Computed values

According to HSE06@PBE, a (010) film of BaSnS2 (about 12 Å thick) has a computed minimum vertical band gap of 2.526 eV.
At the HSE03 level, the (110) surface of CdBiS2Br [C2/m] (7.8 Å film) shows a computed minimum vertical band gap of 2.708 eV.
According to DFT-PBEsol, 4H-carborundum has a computed minimum vertical band gap of 3.247 eV. In the lab, SiC (cubic, F-43m) shows a smallest direct gap of 6.0 eV (300 K).
According to RPBE, ordered Sn$_{0.5}$Ge$_{0.5}$N(010) [Ima2] (d$_{slab}$ = 7.8 Å) has a computed minimum vertical band gap of 1.868 eV.
According to GLLB-SC, ordered In$_{0.5}$Al$_{0.5}$As$_{0.5}$P$_{0.5}$(11-20) [P3m1] (d$_{slab}$ = 6.2 Å) has a computed minimum vertical band gap of 2.632 eV.
At the HSE06@PBE level, SrCdZnAs$_{2}$(11-20) [P3m1] (d$_{slab}$ = 4.3 Å) shows a computed minimum vertical band gap of 1.668 eV.
According to HSE06@PBE, Ga$_{2}$AlAs$_{3}$(11-20) [P3m1] (d$_{slab}$ = 6.1 Å) has a computed minimum vertical band gap of 1.277 eV.
At the DFT-PBE level, Pb$_{3}$CdTe$_{4}$(11-20) [R-3m] (d$_{slab}$ = 9.0 Å) shows a computed minimum vertical band gap of 0.853 eV.